Calculated properties

With r2SCAN+rVV10 with HSE06 band edges, we obtain for the point defect Zr_Y in MgSe4Y2 (Fd-3m) (remark: further charges may be stable) a unpaired electrons (charge +1) of 0.00 and a unpaired electrons (charge 0) of 1.
Calculations on the point defect C_N in Be2N2Sr (I4/mcm) with r2SCAN with HSE06 band edges yield a unpaired electrons (charge +1) of 2, a unpaired electrons (charge 0) of 1 and a unpaired electrons (charge -1) of 0.00.
With r2SCAN with HSE06 band edges, we obtain for Ga vacancy in FeGa3 (P42/mnm) (site 4c at 0 0.5 0) a unpaired electrons (charge +3) of 6 and a unpaired electrons (charge +2) of 5.
Calculations on the point defect V_Br in Br9Rb3Sb2 (P21/c) (Wyckoff position 4e at (0.18, 0.7, 0.61)) with r2SCAN+rVV10 with HSE06 band edges yield a unpaired electrons (charge +1) of 0.00, a unpaired electrons (charge 0) of 1 and a unpaired electrons (charge -1) of 0.00.
Calculations on the point defect V_O in Cd2Na14O9 (P-3) (on the 1a site, fractional coordinates 0, 0, 0) with r2SCAN with HSE06 band edges (remark: further charges may be stable) yield a unpaired electrons (charge +2) of 0.00, a unpaired electrons (charge +1) of 1 and a unpaired electrons (charge 0) of 0.00.
With r2SCAN with HSE06 band edges, we obtain for the point defect F_O in KNaO5SmTa (P4/nmm) (Wyckoff position 8j (0.02, 0.02, 0.67)) (remark: further charges may be stable) a unpaired electrons (charge +1) of 0.00 and a unpaired electrons (charge 0) of 1.
Calculations on Zn on Ga's site in CuMg2GaS4 (I-42m) with r2SCAN with HSE06 band edges (remark: further charges may be stable) yield a unpaired electrons (charge 0) of 1 and a unpaired electrons (charge -1) of 0.00.
Calculations on the point defect Br_Se in B2BaSe4 (Cccm) (8l Wyckoff site, x = 0.25, y = 0.89, z = 0) with r2SCAN+rVV10 with HSE06 band edges yield a unpaired electrons (charge +1) of 0.00 and a unpaired electrons (charge 0) of 1.
Calculations on the point defect Ge_i in Ca4GeP4 (P42/nmc) with r2SCAN with HSE06 band edges (remark: further charges may be stable) yield a unpaired electrons (charge +4) of 0.00, a unpaired electrons (charge +3) of 1 and a unpaired electrons (charge +2) of 0.00.
Calculations on the point defect Zr_La in AuBaLaS2Se (Cmcm) with r2SCAN+rVV10 with HSE06 band edges (remark: further charges may be stable) yield a unpaired electrons (charge +1) of 0.00 and a unpaired electrons (charge 0) of 1.
With r2SCAN+rVV10 with HSE06 band edges, we obtain for the point defect Cl_Se in GePRb3Se7 (P-1) (on the 2i (0.47, 0.48, 0.7) site) a unpaired electrons (charge +1) of 0.00, a unpaired electrons (charge 0) of 1 and a unpaired electrons (charge -1) of 0.00.
Calculations on the point defect N_S in NaS2 (I-42d) (Wyckoff position 16e at (0.12, 0.65, 0.65)) with r2SCAN with HSE06 band edges yield a unpaired electrons (charge +1) of 0.00, a unpaired electrons (charge 0) of 1 and a unpaired electrons (charge -1) of 0.00.